Calculated properties

Calculations on MnFePtNi [Pmmm] (-1.5% strain applied along the [100] axis) with LDA yield a total magnetic moment per atom of 1.7 μ_B/atom.